{"compound": "monoclinic ordered Hf0.25Zr0.5Ti0.25Si", "space_group": "Pm", "method": "LAK", "remark": "doubtful: it includes the strain energy of another functional's geometry", "formation energy per atom [eV per atom]": -0.81}
{"compound": "trigonal ordered CuGa0.5Al0.5O2", "space_group": "P-3m1", "system": "(11-20)-oriented surface, 7.4 Å film", "method": "DFT (PBEsol)", "electron affinity (EA) [eV]": 3.92}